DFT results

According to revPBE+D3, a free-standing 2D crystal of CaZnCl4 (biaxial in-plane strain ε = +1.5%) has an electron affinity χ of 3.7 eV. At the rev-vdW-DF2 level, CsScCl4 (P42/nmc) (ε_biax = -1% in the (001) plane) shows an orientationally averaged effective hole mass (harmonic average) of 1.959 m_0. According to PBE+D3(BJ), Al2SeS (P3m1) (ε_biax = +1.6% in the (0001) plane) has a mean atomic volume of 23 Å3/atom. According to MACE-MPA-0 (machine-learned potential), ScCu2GaO4 (P-31m) has an enthalpy of formation of -2.0 eV/atom. According to r²SCAN, HfTi4S3Se7 (P3m1) has a near-Fermi-level density of states (DOS, window half-width ≈ 0.4 eV) of 0.190 states/eV per atom. At the PBE+U level, CsMnGeO4 (Pna21) shows a unit cell dimension a of 9.364 Å, a lattice parameter b of 10.01 Å and a c-axis length of 5.298 Å. According to r2SCAN+D4, Hg4Zn4S7Se (P3m1) (-1.5% axial strain in the [0001] direction) (remark: doubtful: it includes the strain energy of another functional's geometry) has a strain-induced change in total energy of -0.383 meV/atom. According to DFT-LDA, Ga2TeSe (R3m) (ε_biax = +2% in the (0001) plane) has a mean atomic volume of 27 Å3/atom. At the DFT-LDA level, LiAg2Bi (Fm-3m) shows a ⟨v_F⟩ of 7.784 10⁵ m/s. According to HSE06@PBE, MgCd4ZnS6 (P3m1) (+2.4% biaxial strain in the (10-10) plane) has a calculated smallest direct gap of 2.108 eV. According to PBE+D3(BJ), Bi5SbTe6 (P3m1) has an enthalpy of formation of -0.2 eV/atom. According to AM05, NaCl-type magnesium selenide has an orientationally averaged effective hole mass (harmonic average) of 0.346 m_0.